Computed values

- orthorhombic HgZn2SeTe2 (Imm2): GLLB-SC electron effective mass 0.06 m_0